Calculated properties

According to harmonic transition-state theory on RPBE//rev-vdW-DF2, the reaction Me-amd* + NH3* → HMe-amd* + NH2* on Ru(10-11) (HMe-amd: N,N'-dimethylacetamidine, Me-amd: N,N'-dimethylacetamidinate) (remark: the barrier may be too low, as DFT didn't follow the whole path) has a lg(kf/s⁻¹) at 200 °C, site-normalised, unit coverages of 1.2, a lg(kf/s⁻¹) at 300 °C, site-normalised, unit coverages of 2.9, a lg(kf/s⁻¹) at 400 °C, site-normalised, unit coverages of 4.1 and a log10 of the reverse rate constant in s⁻¹ at 300 °C, per site at unit coverages of 5.4. According to harmonic transition-state theory on RPBE//rev-vdW-DF2, the reaction Al(CH3CH(CH2)CH3)2Br* → Al(CH3CH(CH2)CH3)2* + Br* on Al-terminated Al3Ti(110) has a log10 k_fwd (s⁻¹) at 200 °C of 11.9, a log10 k_fwd (s⁻¹) at 300 °C of 12.0, a log10 k_fwd (s⁻¹) at 400 °C of 12.1, a log10 of the reverse rate constant in s⁻¹ at 300 °C, per site at unit coverages of 8.6 and a log10 of the reaction probability per gas-surface collision at 300 °C of -7.4.